First-principles data

Q: What does DFT (r2SCAN) give for the (0001) facet of geikielite (MgTiO₃) in No. 148?
A: The surface energy γ is 1.2 J/m2.